r2SCAN predicts that Ca2Rh3P2 (space group C2/m) has a color coordinate L* of 73, a CIELAB a* of 1, a CIELAB b* (+ yellow, − blue) of 2 and a chroma in the CIE L*a*b* colour space of 3.

r2SCAN predicts that La3IrIn (space group Cmmm) has a color coordinate L* of 77, a CIELAB a* of -1, a CIELAB b* (+ yellow, − blue) of 4 and a chroma in the CIE L*a*b* colour space of 4.